Calculated properties

Crystal & Symmetry & System & Functional & Remark & Result \\
\hline
reaction Rh(EtCp)(chd)* → Rh(cyclo[C(CHCH3)CHCHCHCH])(chd)* + H* on Rh(211) precovered with 7.9 NH per nm² & - & 1.78 nm² cell, chd: 1,3-cyclohexadiene & RPBE//rev-vdW-DF2 & the reactant is unbound in this method, so this means little & activation barrier from the adsorbed reactant 0.99 eV \\
amorphous In-Zn oxide (In:Zn = 1:2) & - & Zn atom (bonded to 4 O; 3.41 Å from the defect) at interstitial H (charge -1; as a hydroxyl; nearest metals Zn at 2.2 Å, Zn at 2.5 Å, Zn at 2.6 Å, In at 2.8 Å and In at 2.9 Å) & LAK on r2SCAN geometries & such values missed their lab check; a learned potential made the glass; it may ionize in a larger cell; metals trap two of the electrons, and in HSE06 such forms are almost never as stable as charge +1 & quadrupole coupling C_Q of ⁶⁷Zn 28.3 MHz \\
Si0.5Ge0.5(100) with Si–OH and Ge–H on every dimer, alternating sides along the dimer row & - & N atom (in C6H18N3Ti; bonded to 2 C and Ti; one of 3 alike) of the adsorbed product of the step O-H* + Ti(NMe2)4 → O-Ti(NMe2)3* + HNMe2, adsorption density 0.82 nm⁻² & r2SCAN ΔSCF on r2SCAN+rVV10 geometries & not checked against measurements; one random arrangement of the alloy; the product may have lower forms & core-level N 1s binding-energy shift (relative to N bonded to 2 C and Ti in gaseous Ti(NMe2)4) -0.48 eV; initial-state part of the N 1s shift (relative to N bonded to 2 C and Ti in gaseous Ti(NMe2)4) 0.53 eV; final-state (screening) part of the N 1s shift (relative to N bonded to 2 C and Ti in gaseous Ti(NMe2)4) -1.01 eV \\
4H-carborundum & - & selenium at the carbon position, 4H polytype, charge +1, spin 1/2, on the hexagonal site of C, about Cs symmetry, nucleus: C with 4 Si at 1.84 to 1.89 Å, 1.84 Å from the atom with the most spin & r2SCAN on HSE06 geometries & - & net spin on the atom (in its Voronoi cell) 0.029 electrons \\
the reaction SiH2Cl2* → SiHCl2* + H* on Ni/Si-terminated NiSi(111) precovered with 8.6 CO per nm² & - & 1.16 nm² cell & rev-vdW-DF2 & not checked against measurements; the surface itself rearranges; the layer rearranges into a higher form than its reference, and a lower one may exist & reaction energy (each species adsorbed separately) -0.14 eV \\
gaseous WCl4(OH) & - & name: tetrachloro(hydroxo)tungsten & G0W0@ωB97X-D3(BJ)//ωB97X-D3(BJ) & not checked against measurements & binding energy of occupied level 13 (counted from the highest, with levels of like energy grouped) 14.7 eV; binding energy of occupied level 14 (counted from the highest, with levels of like energy grouped) 15.0 eV; binding energy of occupied level 15 (counted from the highest, with levels of like energy grouped) 15.2 eV; binding energy of occupied level 16 (counted from the highest, with levels of like energy grouped) 18.9 eV; binding energy of occupied level 17 (counted from the highest, with levels of like energy grouped) 24.7 eV; binding energy of occupied level 18 (counted from the highest, with levels of like energy grouped) 25.5 eV \\
V_O–H complex near the Ge(001)/GeO2 interface & - & 0.4 Å from interface 1 on the amorphous GeO2 side & HSE06 & one site in one model; one charge is only metastable; the passivant doesn't stay bonded at the defect; this method missed its lab check & transition level above valence band of Ge (+3/+2) -0.37 eV; transition level above valence band of Ge (+3/+1) -0.90 eV; transition level above valence band of Ge (+2/+1) -1.42 eV \\
hexagonal gallium mononitride & - & germanium at the gallium position neighboring iron at the gallium position, charge +1, spin 5/2, about Cs symmetry, nucleus: Ga with 4 N at 1.95 Å, 3.19 Å from the atom with the most spin & HSE06 & - & quadrupole coupling eQVzz/h of ⁶⁹Ga 2.42 MHz; field-gradient asymmetry η 0.43; net spin on the atom (in its Voronoi cell) 0.010 electrons; net s spin on the atom (in its PAW sphere) 0.002 electrons; net p spin on the atom (in its PAW sphere) 0.006 electrons; net d spin on the atom (in its PAW sphere) 0.004 electrons \\
luzonite Ga3AlAs4 & P-43m & Fe on Ga's site, an ordered alloy & r2SCAN with HSE06 band edges & less sure for a partly filled d or f shell; this method missed its lab check & transition level above valence band (0/-1) 0.78 eV; transition level below conduction band (0/-1) 0.89 eV \\
the reaction HCOOH* → CHOH* + O* on Ir(111) precovered with 1.2 (EtCp) per nm² & - & 1.61 nm² cell & rev-vdW-DF2 & this method missed its lab check on clean surfaces' barriers; any barrier to entering the layer is left out & energy of the transition state relative to the gas-phase reactant 0.10 eV \\
single In-for-Si substitution 3.8 Å under the mixed Co–Si termination of CoSi2(110) & - & - & rev-vdW-DF2 & - & height of In above the clean surface's top atoms -3.71 Å; displacement of In from the lattice site 0.09 Å; distance from In to the nearest Co 2.47 Å; distance from In to the nearest Si 2.72 Å; Bader charge of In 0.48 e; largest displacement of a host atom 0.28 Å \\
interstitial F at the (103)[010] symmetric tilt grain boundary in C11b MoSi2 & - & one solute atom per 0.99 nm² & PBEsol & not checked against measurements & segregation energy from an interstitial site in bulk MoSi2 (negative if bound) (most stable site) -1.46 eV \\
reaction ScCp2Cl* + H* → ScCpCl* + CpH* on Al/Sc-terminated Al3Sc(111) precovered with 10.3 H per nm² & - & slab area 2.03 × 10⁻¹⁴ cm² per cell & optB88-vdW//rev-vdW-DF2 & the same calculation in rev-vdW-DF2 missed its lab check on clean surfaces' barriers; only an estimate, as no saddle converged & activation barrier from the separately adsorbed reactants 1.56 eV \\
an O vacancy near the interface of orthorhombic Hf0.5Zr0.5O2(100) on amorphous Al2O3 & - & 4.6 Å into the orthorhombic Hf0.5Zr0.5O2 from interface 2, at a site bonded to 1 Hf + 2 Zr, Fermi level at the VBM of orthorhombic Hf0.5Zr0.5O2, against O2 molecules & r2SCAN & one site in one model; not checked against measurements & formation energy (charge +2) 0.61 eV; formation energy (charge +1) 3.39 eV; formation energy (charge 0) 6.74 eV; formation energy (charge -1) 11.08 eV; formation energy (charge -2) 15.35 eV \\
oxygen interstitial in low-density a-InGaZnO4 with a density of 4.75 g cm⁻³ & - & site whose relaxed q = 0 state is a peroxy group, bonds in Å: first O to Zn 1.92 and In 2.20, second O to In 2.14 and 2.31 & r2SCAN & a learned potential made the glass; not checked against measurements, and a related check on crystals missed; a single hole may be bound too weakly; one site in one model; includes a lasting rearrangement of the glass & transition level below conduction band (-1/-2) 1.26 eV; transition level above valence band (-1/-2) 0.35 eV \\
interstitial H near the interface of SiO2 on relaxed Si0.25Ge0.75(001) & - & 0.4 Å into the Si0.25Ge0.75 from interface 1, bonded to 2 Si at charge +1, bonded to 1 Si at charge -1, Fermi level at the VBM of Si0.25Ge0.75, against H2 molecules & HSE06 & one site in one model; not checked against measurements & formation energy (charge +1) 0.71 eV; formation energy (charge 0) 1.44 eV \\
Br-covered Ta(110) (0.8 Br atoms per nm² on the terrace) & - & etch step *TaBr + *Br → TaBr2(g) (the Ta is an adatom, and takes Br from the terrace), periodic surface cell, 1.23 nm² in area & r2SCAN+rVV10 & not checked against measurements & reaction energy (to the adsorbed products, before desorption) 0.34 eV \\
O vacancy close to the Si(111)/SiO2 interface & - & a-SiO2 side, 2.4 Å from interface 1, site with 2 Si nearest neighbors & r2SCAN & one site in one model; the carrier is trapped on other atoms nearby; its rebonding leaves an atom further out short of a bond; the same calculation in HSE06 missed its lab check & effective correlation energy U (charge +1) -0.75 eV \\
rhombohedral Bi2Se3 & R-3m & La on Bi's site, with the pure elements as reservoirs & r2SCAN+rVV10 with HSE06 band edges & not checked against measurements & formation energy with Fermi level in mid gap -4.26 eV; most stable charge with Fermi level in mid gap 0.00 e \\
the aqueous cleavage of the Ge-O bond of Ge(SiH3)3-OH (a cluster model of SiGe) by acid hydrolysis with H3O⁺ & - & 3 further explicit waters, etchant at 1 mol/L, associative path & ωB97M-V/SMD//B3LYP-D4 & this method missed its lab check & Gibbs energy barrier at 25 °C (largest rise from the reactants or any minimum reached first) 35.1 kJ/mol; log10 of the Eyring rate per bond in s⁻¹ (25 °C, 1 mol/L of etchant) 6.6; log10 of the second-order Eyring rate constant per bond in L mol⁻¹ s⁻¹ (25 °C, dilute limit) 6.6 \\
8-formula-unit BaZrO3 perovskite supercell with 1 Zn substituted for Ba & - & SG P1, stress = 0 & PBEsol & not checked against measurements & lowest zone-center optical phonon (40-atom cell, no LO-TO splitting) 62 cm-1; highest zone-center optical phonon (40-atom cell, no LO-TO splitting) 784 cm-1 \\
Re & P63/mmc & Os on Re's site at the I2 stacking fault on (0001) & RPBE on r2SCAN geometries & not checked against measurements & segregation energy (on the site nearest the fault plane, negative if bound) 0.172 eV; segregation energy (on the lowest site near the fault, negative if bound) -0.006 eV \\
Zn2SnO4 (P4122) with 1.56% of the O atoms replaced by Cl (7.7×10²⁰ cm⁻³) & - & periodic array of neutral dopants, site beside 3 Zn and 1 Sn, at the undoped r2SCAN lattice, no spin-orbit coupling & TASK on r2SCAN geometries & the same calculation in HSE06 missed its lab check & Fermi level above the valence band edge 3.766 eV; rise of the absorption edge 0.865 eV; optical effective mass of the electrons 0.420 m_e; unscreened plasma energy 1.59 eV \\
cubic elemental silicon (Si) & Fd-3m & cleavage fracture on a (111) plane decorated with As_Si substitutional defects, As sheet density 7.8 nm⁻² (1 per primitive in-plane cell), no net charge, cleaved between atomic layers 2.36 Å apart, then relaxed with As on the surface & r2SCAN & may be a surface state & depth of the highest filled level below the vacuum level (of the face with As) 5.20 eV \\
a-Nb2O5 & - & reaction Nb-O + NH3 → Nb-NH2 + H-O of one molecule with one Nb-O bond, transition-state structure at one low-product-energy Nb–O bond of 1.86 Å, attacked Nb with 5 O neighbours, leaving O with 2 Nb neighbours, bond angle 110° to it at the leaving O & r2SCAN+rVV10 & a learned potential made the glass; other bonds change too; the attacked bond doesn't fully break & imaginary wavenumber with the rest of the glass held still 1121 cm-1; distance from the attacked Nb to the leaving O 2.07 Å; distance from the attacked Nb to the molecule's N 2.34 Å; distance from the molecule's N to the transferred H 1.27 Å; distance from the leaving O to the transferred H 1.27 Å \\
Mo((CH3)3CN)2Cl2* → Mo((CH3)3CN)2Cl* + Cl* on Mo(110) with 11.4 H nm⁻² preadsorbed & - & slab area 1.75 × 10⁻¹⁴ cm² per cell & optB88-vdW//rev-vdW-DF2 & the same calculation in rev-vdW-DF2 missed its lab check on clean surfaces' barriers; the barrier may be too high, as the path starts above the reactants' lowest state & activation barrier from the adsorbed reactant 0.55 eV; energy of the transition state relative to the gas-phase reactant -3.70 eV \\
cubic trimolybdenum silicide (Mo3Si) & Pm-3n & osmium at the molybdenum position, rich limits from the elemental reference phases or the onset of spontaneous vacancy formation, neglecting secondary compound phases & PBEsol on r2SCAN geometries & not checked against measurements & solution energy (Mo-rich, Os from bulk Os) 0.94 eV; solution energy (Si-rich, Os from bulk Os) 0.44 eV \\
bixbyite diindium trioxide & - & molybdenum at the indium position neighboring aluminum at the indium position, charge +1, spin 1, on the In site with 6 O at a mean 2.18 Å and the In site with 6 O at a mean 2.19 Å, about C1 symmetry, nucleus: Mo with 6 O at 2.01 to 2.17 Å, part of the defect and with the most spin & HSE06 & not checked against measurements & quadrupole coupling eQVzz/h of ⁹⁵Mo 7.71 MHz; field-gradient asymmetry η 0.42 \\
bare RuO2(110) surface & - & ordered monolayer of the alcohol C8H18O (R-OH → RO* + H*, R = octyl, H* on a surface anion), grafting density 5.1 molecules/nm², 2 per simulation cell & BEEF-vdW on rev-vdW-DF2 geometries & not checked against measurements; r2SCAN+rVV10's magnetism here may be an artefact; protons moved, so the layer isn't quite the equation's product; without spin, though the layer may be magnetic & reaction energy per molecule (from the uncoated surface and the gas, negative if favourable) -1.44 eV \\
CH3CHCHC(CH3)O adspecies on the Al termination of NiAl(100) & - & - & r2SCAN+rVV10//rev-vdW-DF2 & the same calculation in rev-vdW-DF2 missed its lab check on binding energies & harmonic free energy of adsorption at 10 Pa (200 °C) -2.18 eV; harmonic free energy of adsorption at 10 Pa (300 °C) -1.88 eV; harmonic free energy of adsorption at 10 Pa (400 °C) -1.58 eV \\
pristine β-Si3N4(10-10) & - & B atom (in BCl2; bonded to 2 Cl, and to N of the surface) of reacted BCl3 (split into BCl2 (on N) and Cl (on Si)), adsorption density 0.76 nm⁻² & PBEsol ΔSCF on r2SCAN+rVV10 geometries & not checked against measurements; other products may be lower; less sure, as electrons probably drifted into a level that the hole pulls down & core-level B 1s binding-energy shift (relative to B bonded to 3 Cl in gaseous BCl3) -2.22 eV \\
indium gallium oxide (amorphous, 1 In per 2 Ga) & - & Ga atom (bonded to 4 O; to 5 O without the defect; 2.82 Å from the defect) at interstitial H (charge -1; as H on metal; nearest metals Ga at 1.6 Å, In at 2.1 Å, Ga at 2.8 Å, Ga at 2.8 Å and Ga at 2.8 Å) & LAK on r2SCAN geometries & such values missed their lab check; a learned potential made the glass; usually not the lowest form at this charge & quadrupole coupling C_Q of ⁷¹Ga 19.7 MHz \\